First-principles data

compound, symmetry, theory, result
Fe2NiPt4Cu, "P4mm, tetragonal", r²SCAN, fractional change in magnetic moment per fractional change in volume 0.41; bulk modulus under hydrostatic loading 220 GPa
BaPd4Zn8, I4/mmm, r²SCAN, absorptive part of the interband relative permittivity at 3 eV 9.9; absorptive part of the interband relative permittivity at 5 eV 5.1
Ti3Mo3Ga2, "Pmm2, orthorhombic", r²SCAN, average QTAIM charge of Ti 1.02 e; average QTAIM charge of Mo -0.42 e; average QTAIM charge of Ga -0.89 e
Sr2Ca5Al2, "Cmce, orthorhombic", r²SCAN, average volume of strontium atoms by Bader partitioning 53.2 Å³; average volume of calcium atoms by Bader partitioning 27.0 Å³; average volume of aluminum atoms by Bader partitioning 61.6 Å³
HfZrRu, "I4mm, tetragonal", r²SCAN, Fermi-level DOS including spin-orbit effects 0.93 per eV per atom; cohesive energy Ec including the spin-orbit interaction 6.38 eV per atom
Ni2Ir, P-3m1, r²SCAN, ΔEf 0.05 eV per atom
K3La3ZrO8, "R-3m, rhombohedral", r²SCAN, distance between the nearest zirconium and oxygen atoms 2.15 Å; distance between the nearest lanthanum and oxygen atoms 2.40 Å; distance between the nearest potassium and oxygen atoms 2.83 Å
Rb3KIn2Br6, "C2/m, monoclinic", r2SCAN+rVV10 shifted to the HSE06 gap, long-wavelength refractive index 1.83; optical dielectric constant 3.35; refractive index at 589 nm 1.89; Δn (long-wavelength limit) 0.009; Δn(589 nm) 0.008; constringence 17
SrBe3O4, "P-62c, hexagonal", r2SCAN with spin–orbit coupling, r2SCAN+SOC band gap 4.64 eV
NaTlRuF6, "P312, trigonal", r²SCAN, in-plane (ab) electron effective mass 15 mₑ; electron mass parallel to the c-axis 14 mₑ
Mn2FeAlC, "P4/mmm, tetragonal", r²SCAN, Mn 3d PDOS per atom integrated over occupied states 5.6; occupied Mn 3d band centre relative to EF -2.95 eV; Fe 3d PDOS per atom integrated over occupied states 6.6; occupied Fe 3d band centre relative to EF -2.84 eV; Al 3p PDOS per atom integrated over occupied states 2.6; occupied Al 3p band centre relative to EF -3.53 eV
Fr2CoF6, "Fm-3m, cubic", r2SCAN+U, m*_DOS (electrons) 19 mₑ; effective density of states at the conduction band edge at room temperature 2.1e+21 cm⁻³; CB1–CB2 separation within the CBM spin channel 1.14 eV; ΔE from CBM to opposite-spin CBM 0.47 eV; effective hole mass 4.7 mₑ; hole DOS effective mass 4.3 mₑ